| compound | space group | functional | result |
|---|---|---|---|
| Ta5Mo2Re | P4/mmm | r²SCAN | V/N 16.8 Å3/atom |
| Sn$_4$O$_9$P$_2$ | P2$_1$, monoclinic | r2SCAN+rVV10 | magnetic moment 0.00 Bohr magnetons per atom |